ilmenite-type manganese metastannate, under biaxial strain of +3% in the (0001) plane by GGA-PBEsol => ε<sub>⊥</sub> (normal to the (0001) plane) -3.231 %
ZnMgTe<sub>2</sub> (space group No. 156), under biaxial strain of -2.4% in the (0001) plane by GGA-PBEsol => ε<sub>⊥</sub> (normal to the (0001) plane) 1.652 %
CsLuS2 (space group P63/mmc), -1.5% biaxial strain in the (0001) plane by GGA-PBEsol => ε<sub>⊥</sub> (normal to the (0001) plane) 0.799 %
vanadium aluminum carbide MAX phase (space group No. 194), under biaxial strain of +1% in the (0001) plane by r²SCAN => ε<sub>⊥</sub> (normal to the (0001) plane) -0.635 %
CaKCO<sub>3</sub>F (space group No. 187), under biaxial strain of -2.4% in the (0001) plane by GGA-PBEsol => ε<sub>⊥</sub> (normal to the (0001) plane) 1.233 %
Ga<sub>4</sub>SeS<sub>3</sub> (space group No. 156), under biaxial strain of -0.75% in the (0001) plane by PBE+D3(BJ) => ε<sub>⊥</sub> (normal to the (0001) plane) 0.404 %
Zr<sub>3</sub>HfSe<sub>8</sub> (space group No. 164), under biaxial strain of +0.5% in the (0001) plane by PBE+D3(BJ) => ε<sub>⊥</sub> (normal to the (0001) plane) -0.195 %
trigonal yttrium oxyfluoride, under biaxial strain of -2.4% in the (0001) plane by GGA-PBEsol => ε<sub>⊥</sub> (normal to the (0001) plane) 2.530 %